At the r2SCAN level, N on O's site in a stack of monoclinic HfO2(010) between Mo(110) electrodes (4.4 Å from the electrode's outer plane at interface 1, in the monoclinic HfO2, at a site bonded to 3 Hf, 9.4×10¹³ per cm²) (remark: one site in one model; not checked against measurements) shows a formation energy with the electron reservoir at the electrode Fermi level and N2 and O2 molecules as the atomic reservoirs of 3.36 eV.